Relaxed structures from a DFT study of Al(CH3) adsorbed on Al-terminated NiAl(100)

They can include metastable forms and reference structures, such as a clean host or a free molecule. Learned potentials proposed many of the starting structures, and made any amorphous part.

A slab (Al49CH3Ni36), relaxed in rev-vdW-DF2 with the first 48 atoms held:
89
Lattice="10.3862 0 0 -3.9947 9.5872 0 0 0 25" pbc="T T F"
Al 1.997 0.4 6
Al 5.992 1.198 6
Al -0.399 1.997 6
Al 3.595 2.796 6
Al 7.59 3.595 6
Al 1.198 4.394 6
Al 5.193 5.193 6
Al -1.198 5.992 6
Al 2.796 6.791 6
Al 6.791 7.59 6
Al 0.399 8.389 6
Al 4.394 9.188 6
Ni 0 0 7.44
Ni 3.995 0.799 7.44
Ni 7.989 1.598 7.44
Ni 1.598 2.397 7.44
Ni 5.593 3.196 7.44
Ni -0.799 3.995 7.44
Ni 3.196 4.794 7.44
Ni 7.19 5.593 7.44
Ni 0.799 6.392 7.44
Ni 4.794 7.19 7.44
Ni -1.598 7.989 7.44
Ni 2.397 8.788 7.44
Al 1.997 0.4 8.881
Al 5.992 1.198 8.881
Al -0.399 1.997 8.881
Al 3.595 2.796 8.881
Al 7.59 3.595 8.881
Al 1.198 4.394 8.881
Al 5.193 5.193 8.881
Al -1.198 5.992 8.881
Al 2.796 6.791 8.881
Al 6.791 7.59 8.881
Al 0.399 8.389 8.881
Al 4.394 9.188 8.881
Ni 0 0 10.321
Ni 3.995 0.799 10.321
Ni 7.989 1.598 10.321
Ni 1.598 2.397 10.321
Ni 5.593 3.196 10.321
Ni -0.799 3.995 10.321
Ni 3.196 4.794 10.321
Ni 7.19 5.593 10.321
Ni 0.799 6.392 10.321
Ni 4.794 7.19 10.321
Ni -1.598 7.989 10.321
Ni 2.397 8.788 10.321
Al 1.966 0.406 11.768
Al 6.023 1.192 11.767
Al -0.424 1.995 11.797
Al 3.578 2.823 11.768
Al 7.586 3.576 11.766
Al 1.191 4.418 11.797
Al 5.177 5.182 11.766
Al -1.183 6.003 11.766
Al 2.804 6.768 11.797
Al 6.795 7.609 11.766
Al 0.417 8.362 11.767
Al 4.419 9.19 11.797
Ni 3.995 0.799 13.027
Ni 1.599 2.397 13.212
Ni 5.57 3.162 13.19
Ni -0.862 4.037 13.231
Ni 7.19 5.592 13.18
Ni 4.857 7.148 13.23
Ni -1.575 8.023 13.189
Ni 2.396 8.789 13.212
Ni 0.047 0.028 13.356
Ni 7.942 1.569 13.356
Ni 3.188 4.739 13.355
Ni 0.807 6.447 13.357
Al -0.4 2.051 14.626
Al 7.539 3.61 14.612
Al 1.148 4.374 14.627
Al 5.227 5.152 14.612
Al -1.233 6.034 14.612
Al 2.846 6.811 14.626
Al 6.842 7.574 14.612
Al 4.395 9.134 14.627
Al 2.077 0.419 14.714
Al 5.913 1.179 14.716
Al 3.607 2.717 14.715
Al 0.386 8.47 14.715
Al 3.995 0.802 16.559
C 3.991 0.81 18.536
H 2.979 1.002 18.923
H 4.66 1.592 18.924
H 0.337 9.428 18.932

A slab (Al49CH3Ni36), relaxed in rev-vdW-DF2 with the first 48 atoms held:
89
Lattice="10.3862 0 0 -3.9947 9.5872 0 0 0 25" pbc="T T F"
Al 1.997 0.4 6
Al 5.992 1.198 6
Al -0.399 1.997 6
Al 3.595 2.796 6
Al 7.59 3.595 6
Al 1.198 4.394 6
Al 5.193 5.193 6
Al -1.198 5.992 6
Al 2.796 6.791 6
Al 6.791 7.59 6
Al 0.399 8.389 6
Al 4.394 9.188 6
Ni 0 0 7.44
Ni 3.995 0.799 7.44
Ni 7.989 1.598 7.44
Ni 1.598 2.397 7.44
Ni 5.593 3.196 7.44
Ni -0.799 3.995 7.44
Ni 3.196 4.794 7.44
Ni 7.19 5.593 7.44
Ni 0.799 6.392 7.44
Ni 4.794 7.19 7.44
Ni -1.598 7.989 7.44
Ni 2.397 8.788 7.44
Al 1.997 0.4 8.881
Al 5.992 1.198 8.881
Al -0.399 1.997 8.881
Al 3.595 2.796 8.881
Al 7.59 3.595 8.881
Al 1.198 4.394 8.881
Al 5.193 5.193 8.881
Al -1.198 5.992 8.881
Al 2.796 6.791 8.881
Al 6.791 7.59 8.881
Al 0.399 8.389 8.881
Al 4.394 9.188 8.881
Ni 0 0 10.321
Ni 3.995 0.799 10.321
Ni 7.989 1.598 10.321
Ni 1.598 2.397 10.321
Ni 5.593 3.196 10.321
Ni -0.799 3.995 10.321
Ni 3.196 4.794 10.321
Ni 7.19 5.593 10.321
Ni 0.799 6.392 10.321
Ni 4.794 7.19 10.321
Ni -1.598 7.989 10.321
Ni 2.397 8.788 10.321
Al 2.791 6.783 11.748
Al 0.386 8.382 11.748
Al 1.997 0.387 11.77
Al 5.996 1.213 11.757
Al -0.393 1.986 11.787
Al 3.612 2.794 11.776
Al 7.582 3.596 11.764
Al 1.197 4.387 11.761
Al 5.197 5.2 11.77
Al -1.208 5.994 11.779
Al 6.789 7.592 11.779
Al 4.403 9.209 11.761
Ni 4.023 0.767 13.193
Ni 7.982 1.628 13.241
Ni 1.611 2.4 13.22
Ni -0.812 3.985 13.228
Ni 3.215 4.796 13.223
Ni 7.193 5.57 13.245
Ni 0.786 6.381 13.195
Ni 4.74 7.244 13.209
Ni 2.389 8.781 13.159
Ni 5.617 3.222 13.316
Ni -1.607 7.978 13.286
Ni -3.976 9.569 13.305
Al 2.047 0.413 14.612
Al 5.989 1.153 14.586
Al 3.61 2.77 14.62
Al 1.268 4.41 14.607
Al 5.159 5.261 14.603
Al 2.762 6.814 14.598
Al 6.756 7.549 14.619
Al 0.428 8.376 14.602
Al 4.354 9.22 14.606
Al -0.358 1.958 14.677
Al 7.571 3.593 14.683
Al -1.173 6.027 14.682
Al -0.75 3.988 16.265
C 7.551 3.567 16.862
H 6.659 4.224 16.881
H 7.253 2.526 17.064
H 8.092 3.899 17.777
